First-principles data

the Rb2Zn3SiP4(010) surface (space group #21) was studied in r2SCAN+rVV10 (remark: may be polar), where its surface energy per unit area equals 1.00 J/m^2.

Mg2NiNb2O8 (space group #15) was studied in r2SCAN+U, where its modulus of rigidity (G) equals 72 GPa and its elastic modulus (E) equals 187 GPa.

Within HSE06, GdNiO2 (space group #12) (remark: with a line 82% as strong at 678 cm⁻¹) is found to have an ω of the strongest Raman mode in HSE06 of 366 cm^-1.

Within Boltzmann equation in r2SCAN+rVV10, with Hg's mass set to 69.7, ordered Mg0.5Hg0.5S (space group #115) (temperature: 300, mass of: Hg, mass: 69.7) is found to have a Tr(κ_ph)/3 at room temperature from the phonon Boltzmann equation at the r2SCAN level, with one atomic species assigned a different mass of 2.78 W m-1 K-1, a largest eigenvalue of κ_lat (r2SCAN, phonon BTE, T = 300 K, one element's mass altered) of 3.21 W m-1 K-1, a r2SCAN BTE phonon thermal conductivity κ_ph in the direction of poorest heat conduction at room temperature, with one element assigned a different mass of 1.91 W m-1 K-1, a lattice thermal conductivity anisotropy κ_max/κ_min at room temperature with one element's mass changed (BTE, r2SCAN) of 1.68, an orientationally averaged lattice thermal conductivity κ_l at room temperature with monoisotopic elements and mass substitution on one species (Peierls–Boltzmann equation, r2SCAN) of 2.81 W m-1 K-1 and an average phonon linewidth-to-frequency ratio at room temperature from the r2SCAN Boltzmann transport equation with the mass of one element modified of 5.48 %.

Within r2SCAN+rVV10, CdInAsS (space group R3m) is found to have a ΔE_f of -0.55 eV/atom.

trisodium antimonate (Na3SbO4) (space group #13) was studied in r2SCAN+rVV10, where its ρ equals 4.42 g/cm3, its signed distance to the hull of all other phases (positive above) equals -104 meV/atom and its cohesive energy equals 4.07 eV/atom.

Sr4V4O11 (space group #6) was studied in r²SCAN, where its magnetization M equals 0.00 μB/atom.

FeCo4Ga (space group #12) was studied in r2SCAN+DMFT at 600 K with a fixed double counting, where its resistivity change with the assumed scattering rate scaled by 0.1 equals 8 %, its DMFT power factor in the paramagnetic state at 600 K equals 0.3 μW/(cm K²) and its paramagnetic DMFT electronic thermal conductivity at 600 K equals 13.7 W m-1 K-1.

Tb2MgSe4 (space group #227) was studied in HSE06 (remark: 4f levels left out), where its calculated band gap E_g equals 2.07 eV.

BiMnGaO5 (space group #55) was studied in r2SCAN+U, where its ΔE_f equals -1.83 eV/atom.

Within r²SCAN, TaIr4Al3 (space group P4/mmm) is found to have a ρ of 14.87 g/cm3, a signed distance to the hull of all other phases (positive above) of 148 meV/atom, a cohesive energy of 6.72 eV/atom and a DOS(E_F) of 0.64 per eV per atom.

Within HSE06, α-tungstia (space group #129) is found to have a magnetization M of 0.00 μB/atom.

Within r²SCAN, YIrSi (space group #62) is found to have a resistivity ρ at 300 K of 55.2 μΩ·cm.

Within G0W0 from r2SCAN, Sc3Al5O12 (space group Ia-3d) is found to have a calculated lowest direct G₀W₀ quasiparticle gap including SOC of 7.05 eV and a calculated minimum direct gap minus fundamental gap from G0W0 with spin-orbit coupling of 0.04 eV.

Ti3CuO (space group Cmcm) was studied in r²SCAN, where its ρ_ph(300 K) along the most conductive axis equals 47.16 μΩ·cm.

Within HSE06, Na3NiO3 (space group #2) (temperature: 300) (remark: without scattering by spins) is found to have a maximum directional lattice thermal conductivity κ_lat at room temperature (BTE with HSE06 force constants) of 2.84 W m-1 K-1, an average isotopically pure lattice thermal conductivity at room temperature (BTE, HSE06) of 2.55 W m-1 K-1, a lattice thermal conductivity κ_a at room temperature (Boltzmann transport, HSE06 hybrid functional) of 2.28 W m-1 K-1, a lattice thermal conductivity along the b axis at room temperature from the Boltzmann transport equation with HSE06 of 2.78 W m-1 K-1 and a lattice part of the thermal conductivity parallel to c at room temperature (Boltzmann transport theory, HSE06 hybrid DFT) of 2.54 W m-1 K-1.

In the lab, LiInS2 (Pna21) shows a thermal conductivity of 7.6 W/(m K). orthorhombic lithium indium disulfide (temperature: 300) was studied in HSE06, where its maximum directional lattice thermal conductivity κ_lat at room temperature (BTE with HSE06 force constants) equals 7.51 W m-1 K-1, its average isotopically pure lattice thermal conductivity at room temperature (BTE, HSE06) equals 6.68 W m-1 K-1, its fraction of the scattering of heat-carrying phonons arising from four-phonon (4ph) processes in an HSE06 Boltzmann transport calculation at room temperature equals 10.9 %, its phonon mean free path at which the normalized cumulative κ_L reaches 0.5 (BTE with HSE06, T = 300 K) equals 90.9 nm, its lattice thermal conductivity κ_a at room temperature (Boltzmann transport, HSE06 hybrid functional) equals 6.33 W m-1 K-1 and its lattice thermal conductivity along the b axis at room temperature from the Boltzmann transport equation with HSE06 equals 6.06 W m-1 K-1.

Within r2SCAN+U, CaLaCrTiO6 (space group #4) is found to have a ΔE_f of -3.32 eV/atom.

Fe8Al (space group #139) was studied in r²SCAN, where its ρ equals 7.32 g/cm3, its signed distance to the hull of all other phases (positive above) equals 28 meV/atom, its cohesive energy equals 4.61 eV/atom and its DOS(E_F) equals 0.62 per eV per atom.

Within r²SCAN, the MnFeCo2(111) surface (space group #123) is found to have a work function Φ of 4.72 eV.

ordered Cd0.25Zn0.75Se (space group #215) was studied in HSEsol, of the electrons alone, at long wavelengths, where its optical anisotropy Δn equals 0.000 and its optical index n equals 2.490.

BeCdSn2P4 (space group #82) was studied in r2SCAN+rVV10, where its compression modulus equals 74 GPa.

Within r2SCAN with independent particles and HSE06's gap, at long wavelengths, BiMg2O2(AsO4) (space group Cmcm) is found to have a long-wavelength birefringence in the independent-particle approximation of 0.071 and an index of refraction n(λ → ∞) at the independent-particle level of 1.86.

Ba3Nb2O7 (space group #139) was studied in r²SCAN, where its magnetization M equals 0.00 μB/atom.